First-principles data

Ga2B3P5 in Imm2, +2.4% uniaxial strain along [001] | PET-OMAD-S+D3(BJ) (machine-learned potential) | E_strain 4.982 meV atom⁻¹ | uniaxial stress (+ tensile, − compressive) 4.680 GPa
4H-silicon carbide in P6₃mc, -1.5% biaxial strain in the (0001) plane | GFN1-xTB (tight binding) | E_strain 8.017 meV atom⁻¹ | mean in-plane stress (negative in compression) -7.747 GPa
gallium nitride, +1.6% biaxial strain in the (11-20) plane | PET-MAD-S 1.6+D3(BJ) (machine-learned potential) | E_strain 7.092 meV atom⁻¹ | mean in-plane stress (negative in compression) 6.188 GPa
ordered MoS₁.₅Se₀.₅ in P2₁/m, +2.4% biaxial strain in the (001) plane, other dimensions held | GFN1-xTB (tight binding) (remark: doubtful: it relaxed to a cell whose proportions differ from the given one's by over 8%) | E_strain 11.54 meV atom⁻¹ | mean in-plane stress (negative in compression) 3.980 GPa
Pb₂SeSO₆ in Pm, +2% biaxial strain in the (010) plane, other dimensions held | SevenNet-0 (machine-learned potential) | E_strain 3.257 meV atom⁻¹ | mean in-plane stress (negative in compression) 1.477 GPa
Al5P3As2 in I-4m2, -2.25% biaxial strain in the (110) plane | r2SCAN | E_strain 9.294 meV atom⁻¹ | mean in-plane stress (negative in compression) -3.162 GPa
YScSi₂O₇ in C2, +3.6% biaxial strain in the (001) plane | PET-MAD-S 1.6 (machine-learned potential) | E_strain 21.07 meV atom⁻¹ | mean in-plane stress (negative in compression) 7.513 GPa
YAgSTe in Pmm2, +2% biaxial strain in the (001) plane | PET-OMat-S+D3(BJ) (machine-learned potential) | E_strain 4.923 meV atom⁻¹ | mean in-plane stress (negative in compression) 1.653 GPa
ordered NiSi₀.₂₅Ge₀.₇₅ in Pm, -2.4% biaxial strain in the (100) plane | LDA (remark: doubtful) | E_strain 9.774 meV atom⁻¹
Ge5Si3 in R3m, +2.25% uniaxial strain along [0001] | Tersoff (force field) | E_strain 5.321 meV atom⁻¹ | uniaxial stress (+ tensile, − compressive) 3.503 GPa
HfTi₂VO₈ in P-4m2, +3.6% biaxial strain in the (001) plane, other dimensions held | PBEsol (remark: doubtful) | E_strain 40.13 meV atom⁻¹
cesium hexachlorogermanate in Fm-3m, -2.25% biaxial strain in the (001) plane | PBEsol | E_strain 2.204 meV atom⁻¹ | mean in-plane stress (negative in compression) -0.486 GPa